MACE-MPA-0 (machine-learned potential) gives Pb4S2SeTe in R3m an elastic stiffness coefficient c44 of 31.00 GPa.
GW (G0W0@PBE) predicts that Li3Bi in P63/mmc (-0.8% uniaxial strain along [0001]) has a calculated lowest direct bandgap of 1.446 eV.